1. Sc$_5$Mg$_3$N$_7$ in R3m: r2SCAN modulus of elasticity in shear 108 GPa, tensile modulus 263 GPa